First-principles data

formula; space group; system; method; remark; result
AlLa₃O₆; Cmc2₁; selenium on the oxygen site (site 3 of 4), sublattice concentration 1/24; SevenNet-l3i5 (machine-learned potential); -; energy of substitution 3.93 eV
Ti₂NbTe₆; C2/m; -; LDA; -; density of states within about 0.2 eV of the Fermi energy 0.627 states/eV per atom
Pt₂MnTa; I4/mmm; (100) face, 3.9-Å-thick slab; PBEsol+DMFT; -; "largest lasting magnetic moment of any d shell in the paramagnetic regime 3.955 Bohr magnetons; max. d-shell μ_inst 4.037 Bohr magnetons"
Li3YAs2; -; (10-10) film, about 11 Å thick (on the ordered crystal's own axes); PBEsol; -; conduction band minimum below the vacuum level 3.74 eV
HfSnO4; Cmmm; -; HSE06; -; "unit cell dimension a 6.827 Å; unit-cell parameter b 6.773 Å; lattice parameter c 3.199 Å; density ρ 8.110 g/cc; average distance from each atom to its closest neighbor 2.067 Å; average distance from Hf to its 6 nearest neighbors 2.084 Å"
Pd₁₂Mo; Im3̄; (001) face, 3.7-Å-thick slab; r2SCAN; -; density of states within about 0.2 eV of the Fermi energy 1.350 states/eV per atom
AgPt₃Y₂Ge₄; P4̄m2; neutral antisite platinum on the yttrium sublattice, 30 atoms per supercell; r2SCAN; -; "avg. 1NN radial relaxation around the defect (+ outward, − inward) 0.004 Å; maximum atomic displacement in the host lattice 0.338 Å"
In₂ZnRh₄Fe; P4/mmm; -; LDA; -; "density of states within about 0.4 eV of the Fermi energy 0.593 states/eV per atom; spin polarization near EF -52.47 %; maximum site-projected spin moment 3.135 Bohr magnetons"
Zn₂CuIrBa₄; P6̄m2; (112̄0) face, 4.4-Å-thick slab; r2SCAN; doubtful; density of states within about 0.2 eV of the Fermi energy 0.818 states/eV per atom
Ni₃ZrGe₂; P6₃/mmc; neutral zirconium vacancy, 36-atom host supercell, chemical potentials taken from the elemental phases; r2SCAN; -; E_f 3.50 eV
HfBaAs₂; R3̄m; (112̄0) face, 4.0-Å-thick slab; r2SCAN; -; surface formation energy 0.57 J/m2
InZn₃Ca₂; Cm; silver on the indium site, sublattice concentration 1/4; HISS; -; density of states within about 0.4 eV of the Fermi energy 0.396 states/eV per atom
HgCd₂O₃; R3̄m; -; LDA; -; density of states within about 0.4 eV of the Fermi energy 0.228 states/eV per atom
RhLa₂Ge; Amm2; neutral boron interstitial, 24-atom host supercell, chemical potentials taken from the elemental phases; r2SCAN+SOC; doubtful: it includes the strain energy of another functional's geometry; E_f -0.04 eV
ScY₄Se₄; I4/m; -; HSE06; -; density of states within about 0.4 eV of the Fermi energy 0.537 states/eV per atom
rhombohedral polonium; -; (112̄0) face, 11.9-Å-thick slab; PBEsol+SOC; doubtful; density of states within about 0.2 eV of the Fermi energy 0.520 states/eV per atom
SnCo₂Zr₂; -; slab model of the (100) surface, thickness ≈ 11 Å, indices referred to the ordered cell; PBEsol+DMFT; -; calculated band gap 0.00 eV
tantalum disilicide; P3₂12; lithium on the silicon site, sublattice concentration 1/18; r2SCAN; -; density of states within about 0.4 eV of the Fermi energy 0.256 states/eV per atom
MoWSSe₃; -; two-dimensional crystal; r2SCAN; -; "unit cell dimension a 3.285 Å; unit-cell parameter b 5.684 Å; thickness excluding van der Waals radii 3.367 Å"
Bi₅SbS₄Te₅; Cm; two-dimensional crystal, 1 ML; rVV10; -; VBM depth below vacuum 5.93 eV
In₅CoLa; P4/mmm; zirconium on the lanthanum site, sublattice concentration 1/4; vdW-DF-cx; doubtful: it includes the strain energy of another functional's geometry; energy of substitution 1.16 eV
RhAsP; P1; neutral phosphorus vacancy (site 2 of 2), 36 atoms per supercell; HSE06; -; calculated energy of the lowest unoccupied state relative to the highest occupied state 0.000 eV
Ni₅Pd₂Co₇; P3m1; -; r2SCAN; -; "density of states within about 0.4 eV of the Fermi energy 1.005 states/eV per atom; spin polarization near EF -70.78 %; maximum site-projected spin moment 1.918 Bohr magnetons"
Hf₅C₄N; C2/m; molybdenum on the hafnium site (site 1 of 3), sublattice concentration 1/15; HSE06; -; energy of substitution 3.21 eV